Computed values

DFT (r2SCAN) run on Ca2MgAu4Al3 (space group P-4m2) finished: absorptive part of the interband relative permittivity at 3 eV = 4.0, absorptive part of the interband relative permittivity at 5 eV = 5.4